Calculated properties

With HISS, we obtain for Cu1 Ni1 Ti4 [P4/mmm, no. 123] (under an applied pressure of 8 GPa) a density of states within about 0.2 eV of the Fermi level of 0.451 states/eV per atom.